Simulation summary

[DFT-PBEsol] IrNiSi₂ (Pmn2₁): formation energy = -0.7 eV per atom
[DFT (r2SCAN)] NaNiF3 (Cmcm) (remark: doubtful: it includes the strain energy of another functional's geometry): formation energy = -2.6 eV per atom